## pyrochlore Cd2Sb2O7
HSE06 hybrid DFT results
calculated minimum direct band gap: 2.44 eV

## SrTa2Sb2O9 in Fmm2
r2SCAN meta-GGA results
bulk elastic modulus: 93 GPa